First-principles data

* thermal ALD of RuAl on Al-terminated RuAl(100) from Ru(acac)2(CO)2, then Al(CH3)3, then H2, doses: 10 Pa for 2 s then 100 Pa for 10 s then 100 Pa for 10 s, with 5 s purges, acac: acetylacetonate: a mean-field microkinetic model on optB88-vdW//rev-vdW-DF2 (worse than guessing on published processes) (remark: this model missed its lab check; the model has no sink for the precursor's carbon, so any that stays limits growth; saturation is unsure, as dense layers rebuild the surface; the cycles deposit an excess of the co-reactant's metal, with solid Al2O3 favoured; the co-reactant alone keeps depositing its own metal; not yet steady) net Al growth per cycle (400 °C) 2.8 atoms/nm², net Ru growth per cycle (400 °C) 0.036 atoms/nm²
* hydroxylated monoclinic ZrO2(-111), with 4.5 bridging OH per nm², reaction O-H* + Hf(NMe2)4 → O-Hf(NMe2)3* + HNMe2 (Hf(NMe2)4 = tetrakis(dimethylamido)hafnium) at a full inhibitor layer of aniline (bound by aniline + OH* → C6H6N* + H2O; 2.3 per nm²), less one molecule per cell,, 1.33 nm² cell, gas at 10 Pa: transition-state theory on HSE06-D3(BJ)//r2SCAN+rVV10 (remark: not checked against measurements; other bonds change too; with estimated vibrations) log10 of the reaction probability per collision (250 °C) 0.0
* Mo (Im-3m), In_Mo at the unstable stacking fault along the 1/2[11-1] slip path on (112): r2SCAN (remark: not checked against measurements) segregation energy (on the site nearest the fault plane, negative if bound) -0.780 eV
* the reaction SiH3SiH2* → SiH3* + SiH2* on Si-terminated MnP-type RhSi(011) (axes b < a < c): harmonic transition-state theory on RPBE//rev-vdW-DF2 (remark: an adsorbate has partly split; the saddle has no imaginary mode on a rigid slab; the saddle is mainly another motion than the bond's breaking) log10 of the forward rate constant in s⁻¹ (200 °C) 8.3, log10 of the forward rate constant in s⁻¹ (300 °C) 9.1, log10 of the forward rate constant in s⁻¹ (400 °C) 9.6
* solid Mo(C5H4tBu)2Cl2, molecular crystal, space group P21: rev-vdW-DF2 (remark: this method missed its lab check on differences between like compounds) change in zero-point energy on sublimation -4.2 kJ/mol
* clean C54-TiSi₂(001) slab, C atom (bonded to 3 H and Al) of intact adsorbed AlMe2Cl, surface coverage 0.64 nm⁻²: r2SCAN ΔSCF on r2SCAN+rVV10 geometries (remark: its lab check passed, but had no case like this; the thin slab distorts; the surface is metastable, as it has a lower form; at best metastable, as a reacted form is lower) core-level C 1s binding energy (from the Fermi level, calibrated to one measured line) 283.78 eV
* wurtzite AlN with 16.7% La on the cation sublattice, (0001) film, ε_xx = ε_yy = 0%, single SQS cell (Al₄₀La₈N₄₈): LDA (remark: the same calculation in r2SCAN+rVV10 missed its lab check) optical permittivity perpendicular to c 5.57, optical permittivity along c 5.69
* diamond cubic Si (Fd-3m), Ga on Si's site next to interstitial C, net spin 1 μB at charge 0 and 0 μB at charge -1, in a metastable form at charge 0: DD-r2SCAN mass-weighted displacement ΔQ between the charge states (0/-1) 1.02 amu^½ Å, largest displacement of an atom between the charge states (0/-1) 0.12 Å
* a-SiO₂ (4.1 OH/nm²), reaction O-H* + Hf(OtBu)4 → O-Hf(OtBu)3* + tBuOH (Hf(OtBu)4 = tetrakis(tert-butoxo)hafnium) at a full inhibitor layer of trimethoxy(propyl)silane (bound by Si(nPr)(OMe)3 + H* → SiC5H13O2* + CH4O; 2.8 per nm²), less one molecule per cell,, 1.45 nm² supercell, gas pressure 10 Pa: transition-state theory on ωB97M-V//r2SCAN+rVV10 (remark: not checked against measurements; crowded by its periodic images; one patch of a glass that a learned potential made; the slab has a lower form; with estimated vibrations) Arrhenius activation energy of the reaction from the adsorbed state (250 °C) 1.36 eV, log10 of the rate constant of the reaction from the adsorbed state in s⁻¹ (250 °C) -5.0
* 5-atom Co nucleus on a Ru(0001) substrate, putative global minimum, unreacted with the surface: r2SCAN+rVV10 (remark: this method missed its lab check; the reference is hcp Co, though this method puts fcc lower) energy per atom relative to the bulk metal 0.48 eV
* AlMe3 adsorbed on Pt(111), with a quarter layer of O in fcc hollows (2×2), coverage 0.94 per nm², intact: r2SCAN+rVV10 (remark: at best metastable, as a reacted form is lower in r2SCAN+rVV10) shortest bond from adsorbate Al to surface Pt 3.14 Å, largest change in Al-C bond length on adsorption 0.024 Å
* am-InGaZnO₄, O atom (bonded to 2 In and 2 Zn; 3.84 Å from the defect) at an O vacancy (charge +2; the missing O was bonded to 1 In, 1 Ga and 2 Zn; nearest metals Zn at 2.2 Å, Zn at 2.4 Å, In at 2.4 Å, Ga at 3.0 Å and In at 3.6 Å): r2SCAN (remark: such values missed their lab check; a learned potential made the glass; includes a lasting rearrangement of the glass) quadrupole coupling C_Q of ¹⁷O 2.20 MHz, field-gradient asymmetry η 0.43
* α-AlF₃(01-12) with one extra AlF₃ formula unit, reaction AlI* + F* + SiI4(g) → AlI2* + SiFI3(g) at the added Al atom (originally bonded to 5 F), 1.92 nm² surface cell: HSE06-D3(BJ)//r2SCAN+rVV10 (remark: not checked against measurements; a state may be metastable) reaction energy of the ligand's uptake 0.03 eV
* a regular Hf-O bond near the interface of amorphous HfO2 on amorphous InGa3Zn2O8, 1.6 Å into the amorphous HfO2 from interface 2, total charge 0, reaction: Hf-O + HF → Hf-F + H-O: r2SCAN (remark: one path at one site in one model; the start was held apart, and is no minimum; not checked against measurements) reaction energy (final less initial state) -1.11 eV
* La4Sb3 (I-43d), r2SCAN structure: PBEsol + Boltzmann transport with a constant relaxation time (remark: the same calculation in r2SCAN missed its lab check on Hall coefficients for a constant mean free path; without dispersion, so weakly bound layers or chains may lie too far apart; the mean Hall coefficient's sign depends on the scattering that is assumed) ordinary weak-field Hall coefficient at 295 K (negative if electron-like) 0.302 ×10⁻¹⁰ m³/C
* clean (100) facet of TiN, ordered monolayer of the thiol C12H10S (R-SH → RS* + ½ H2, R = biphenyl-4-yl), 4.48 molecules per square nanometre, with 2 in the computational cell: rev-vdW-DF2 (remark: this kind of calculation missed its lab check; such tilts were far too large) mean tilt of the tails from the surface normal 31 degrees
* Ga vacancy (V_Ga) near the heterojunction of pseudomorphic Al₀.₅Ga₀.₅N with GaN(0001), Al₀.₅Ga₀.₅N side of interface 2, which is the N-polar (000-1) face of GaN, 6.0 Å in, 4 N nearest neighbours: HSE06 (remark: one site in one model; the defect moves or rebonds away from this site; this method missed its lab check) transition level above valence band of GaN (+3/0) 0.49 eV, transition level below conduction band of GaN (+3/0) 2.72 eV, transition level above valence band of Al0.5Ga0.5N (+3/0) 0.96 eV, transition level below conduction band of Al0.5Ga0.5N (+3/0) 3.19 eV
* gaseous ReO3Cl⁺, doublet, cation of: chlorotrioxorhenium: ωB97X-D3(BJ) Hirshfeld charge on the Re atom 1.04 e, least positive Hirshfeld charge on one O atom -0.10 e, most positive Hirshfeld charge on one O atom 0.02 e, Hirshfeld charge on the Cl atom 0.14 e, Hirshfeld spin population on the Re atom -0.07, lowest Hirshfeld spin population on one O atom 0.10
* amorphous In-Ga-Zn-O (In:Ga:Zn = 1:2:1), Ga atom (bonded to 5 O; 3.15 Å from the defect) at an O vacancy holding one H (charge -1; as H on metal; the missing O was bonded to 3 Ga; nearest metals Ga at 1.4 Å, Zn at 2.0 Å, Ga at 2.3 Å, Zn at 3.0 Å and Ga at 3.2 Å): HSE06 on r2SCAN geometries (remark: such values missed their lab check; a learned potential made the glass; metals trap two of the electrons, and in HSE06 such forms are almost never as stable as charge +1) quadrupole coupling C_Q of ⁷¹Ga 27.6 MHz
* CH₂F₂ on am-Al₂O₃ with a surface OH concentration of 7.2×10¹⁴ cm⁻², intact molecule, surface coverage 0.90 nm^-2: HSE06-D3//r2SCAN+rVV10 (remark: not checked against measurements; one small patch, and a learned potential made the glass; the surface is metastable, as it has a lower form) adsorption energy (negative if bound) -0.46 eV
* monoclinic HfO2 (P21/c), Cu on Hf's site, net spin 1 μB at charge -2 and 0 μB at charge -3: HISS (remark: such barriers missed their lab check, and real ones can be far lower) classical capture barrier from the configuration-coordinate curves (electron capture at charge -2) 0.03 eV, Marcus capture barrier (electron capture at charge -2) 0.04 eV
* β-Si3N4 (P63/m), interstitial Ti, charge 0, spin 1, about Ci symmetry, nucleus: N with 3 Si at 1.73 Å, 3.31 Å from the atom with the most spin, mean of 2 alike: HSE06 (remark: this charge is never the stable one) isotropic ¹⁴N hyperfine coupling a 3.08 MHz, axial ¹⁴N hyperfine coupling b (A∥ = a + 2b) 0.39 MHz, quadrupole coupling eQVzz/h of ¹⁴N -2.31 MHz, field-gradient asymmetry η 0.12, net spin on the atom (in its Voronoi cell) 0.028 electrons, net s spin on the atom (in its PAW sphere) 0.002 electrons
* gas-phase reaction Al(C2H5)Cl2 → Al(C2H5)Cl + Cl: a collision-limit estimate on r2SCAN-D4//PBE0-D3(BJ) with Lindemann falloff (remark: not checked against measurements) log10 of an upper bound on the rate constant in s⁻¹ (300 °C, in 100 Pa of N2) -27.3
* gaseous GeCl3SiH3: ωB97X-D3(BJ) dipole moment 2.91 D